1. fluorapatite (Ca5(PO4)3F): r2SCAN strongest infrared line 1034 cm-1, strongest infrared line's intensity 4429 km/mol, total infrared intensity 12723 km/mol, highest polar longitudinal frequency 1128 cm-1
2. Ca2Al2Sn2O9 (Pbcn, orthorhombic): r2SCAN strongest infrared line 550 cm-1, strongest infrared line's intensity 845 km/mol, total infrared intensity 10106 km/mol, highest polar longitudinal frequency 908 cm-1
3. AgZrO(AsO4) (C2/c, monoclinic): r2SCAN strongest infrared line 425 cm-1, strongest infrared line's intensity 1394 km/mol, total infrared intensity 7918 km/mol, highest polar longitudinal frequency 899 cm-1
4. Si2SeS3 (Cm, monoclinic): r2SCAN+rVV10 and r2SCAN strongest infrared line 457 cm-1, strongest infrared line's intensity 1577 km/mol, total infrared intensity 2200 km/mol, highest polar longitudinal frequency 606 cm-1
5. ZnSb2O6 (P42/mnm): r2SCAN strongest infrared line 647 cm-1, strongest infrared line's intensity 2005 km/mol, total infrared intensity 6636 km/mol, highest polar longitudinal frequency 790 cm-1
6. defect chalcopyrite CdAl2Te4: r2SCAN+rVV10 and r2SCAN strongest infrared line 289 cm-1, strongest infrared line's intensity 494 km/mol, total infrared intensity 1723 km/mol, highest polar longitudinal frequency 338 cm-1
7. PbTaF7 (P21/m, monoclinic): r2SCAN strongest infrared line 563 cm-1, strongest infrared line's intensity 491 km/mol, total infrared intensity 3210 km/mol, highest polar longitudinal frequency 661 cm-1
8. infinite-layer SrFeO2: r2SCAN+U and HSE06 strongest infrared line 296 cm-1, strongest infrared line's intensity 1373 km/mol, total infrared intensity 2665 km/mol, highest polar longitudinal frequency 646 cm-1